At the PBEsol level, Fe5Ge [P-3m1] (spins ferromagnetic) shows a density of states within about 0.2 eV of the Fermi energy of 0.823 states/eV per atom, a spin polarization ratio near the Fermi energy of -21.64 % and a max. atomic spin moment m$_{s}$ of 2.367 μB.
According to r2SCAN, hexagonal Hf$_{3}$Nb$_{3}$Ge$_{2}$Si [P$\bar{6}$2m] (in the unit cell of Ti$_{3}$Nb$_{3}$Ge$_{2}$Si) has a density of states within about 0.2 eV of the Fermi energy of 0.410 states/eV per atom.
At the AM05 level, Ru2AgCu3 [Amm2] (+3% uniaxial strain along [001], other dimensions held) shows a density of states within about 0.2 eV of the Fermi energy of 1.161 states/eV per atom, an E$_{strained}$ − E$_{unstrained}$ of 8.909 meV/atom and a stress along the uniaxial loading direction (positive for tension) of 6.740 GPa.
According to r2SCAN, orthorhombic Ni$_{3}$Au$_{2}$AgSb$_{2}$ [Amm2] has a density of states within about 0.2 eV of the Fermi energy of 0.483 states/eV per atom.
At the PBEsol level, MnPt4Zn3 [Pmmm] shows a density of states within about 0.2 eV of the Fermi energy of 0.280 states/eV per atom, a spin polarization ratio near the Fermi energy of -5.71 % and a max. atomic spin moment m$_{s}$ of 3.839 μB.
According to LDA, CeNiAl2 [Cmcm] has a density of states within about 0.2 eV of the Fermi energy of 2.043 states/eV per atom, a spin polarization ratio near the Fermi energy of 59.38 % and a max. atomic spin moment m$_{s}$ of 0.422 μB.
According to HSE06, rhombohedral Mg$_{2}$GaN [R$\bar{3}$m] has a density of states within about 0.2 eV of the Fermi energy of 0.182 states/eV per atom and an average electron speed at the Fermi level of 5.796 10⁵ m/s.
At the r2SCAN level, orthorhombic Co$_{4}$Al$_{3}$Ge [Pmmm] shows a density of states within about 0.2 eV of the Fermi energy of 0.373 states/eV per atom, a spin polarization ratio near the Fermi energy of 53.93 % and a max. atomic spin moment m$_{s}$ of 0.631 μB.
At the OFR2 level, tetragonal Sc$_{3}$CoPt$_{2}$ [P4/mmm] shows a density of states within about 0.2 eV of the Fermi energy of 0.475 states/eV per atom, a spin polarization ratio near the Fermi energy of 10.87 % and a max. atomic spin moment m$_{s}$ of 1.143 μB.
At the r2SCAN level, orthorhombic WCrOs [Imma] shows a density of states within about 0.2 eV of the Fermi energy of 0.830 states/eV per atom.
According to r2SCAN, hexagonal Mo$_{4}$AuGeC$_{2}$ [P$\bar{6}$m2] (-2.4% [11$\bar{2}$0] uniaxial strain) has a density of states within about 0.2 eV of the Fermi energy of 0.541 states/eV per atom, an E$_{strained}$ − E$_{unstrained}$ of 5.571 meV/atom and a stress along the uniaxial loading direction (positive for tension) of -5.675 GPa.
According to HSE06, HfNi3Si4 [Pm] (-3% biaxial strain in the (010) plane) has a density of states within about 0.2 eV of the Fermi energy of 0.299 states/eV per atom.
According to r2SCAN, VNbWRu3 [P4mm] (+1.6% biaxial strain in the (001) plane) has a density of states within about 0.2 eV of the Fermi energy of 0.866 states/eV per atom, an E$_{strained}$ − E$_{unstrained}$ of 7.532 meV/atom and a mean biaxial stress (tension positive) of 5.295 GPa.
According to TPSS, tetragonal MnPd$_{5}$Si [P4/mmm] (+2.4% (001) biaxial strain) has a density of states within about 0.2 eV of the Fermi energy of 0.331 states/eV per atom, a spin polarization ratio near the Fermi energy of 13.96 %, a max. atomic spin moment m$_{s}$ of 3.973 μB, an E$_{strained}$ − E$_{unstrained}$ of 11.40 meV/atom and a mean biaxial stress (tension positive) of 4.732 GPa.
At the PBEsol level, hexagonal IrAl$_{3}$ [P6$_{3}$/mmc] shows a density of states within about 0.2 eV of the Fermi energy of 0.240 states/eV per atom.
According to rev-vdW-DF2, trigonal Y$_{3}$Zn$_{2}$Ga [P$\bar{3}$m1] (+1.6% (0001) biaxial strain) has a density of states within about 0.2 eV of the Fermi energy of 0.926 states/eV per atom.
According to r2SCAN, monoclinic AuPt$_{5}$ [C2/m] (at 16 GPa) has a density of states within about 0.2 eV of the Fermi energy of 1.315 states/eV per atom, a Hill shear modulus of 69.30 GPa, an isotropic Young's modulus in the Voigt–Reuss–Hill (VRH) scheme of 194.4 GPa, a Poisson's ratio (Hill) of 0.403, a speed of sound (longitudinal, polycrystalline) of 4.407 km s⁻¹ and an aggregate shear-wave velocity V$_{S}$ of 1.777 km s⁻¹.
At the PBEsol level, tetragonal Ti$_{5}$In$_{4}$Ga [P4/mmm] (-1.5% [110] uniaxial strain) shows a density of states within about 0.2 eV of the Fermi energy of 0.820 states/eV per atom, an E$_{strained}$ − E$_{unstrained}$ of 1.442 meV/atom and a stress along the uniaxial loading direction (positive for tension) of -1.618 GPa.
According to HSE06, orthorhombic CuCo$_{5}$ [Cmmm] (remark: doubtful: the cell isn't fully relaxed) has a density of states within about 0.2 eV of the Fermi energy of 0.311 states/eV per atom, a spin polarization ratio near the Fermi energy of -34.71 % and a max. atomic spin moment m$_{s}$ of 2.144 μB.
According to r2SCAN, tetragonal Hf$_{2}$N [I4$_{1}$/amd] (+2.4% uniaxial deformation along [110], cell otherwise fixed) has a density of states within about 0.2 eV of the Fermi energy of 0.426 states/eV per atom, an E$_{strained}$ − E$_{unstrained}$ of 8.555 meV/atom and a stress along the uniaxial loading direction (positive for tension) of 7.369 GPa.
According to LDA, tetragonal ZrWGe [P4/nmm] has a density of states within about 0.2 eV of the Fermi energy of 0.665 states/eV per atom.
At the vdW-DF-cx level, orthorhombic FePtPd$_{3}$Ni$_{3}$ [Pmm2] shows a density of states within about 0.2 eV of the Fermi energy of 1.270 states/eV per atom, a spin polarization ratio near the Fermi energy of -49.16 % and a max. atomic spin moment m$_{s}$ of 3.050 μB.
At the HSE06 level, orthorhombic Ga$_{2}$AlSb$_{3}$ [F222] shows a density of states within about 0.2 eV of the Fermi energy of 0.312 states/eV per atom.
According to PBEsol, tetragonal CaPdCuGa$_{2}$ [I$\bar{4}$m2] (at 5 GPa) has a density of states within about 0.2 eV of the Fermi energy of 0.496 states/eV per atom.